DFT results

CuMoO4 (P21/c) by r²SCAN → ΔE to next VB (same spin) 0.00 eV
PdRhSr6 (Amm2) by r2SCAN+rVV10 → ε1 at 633 nm -4.7, imaginary relative permittivity (2nk) at 633 nm 9.9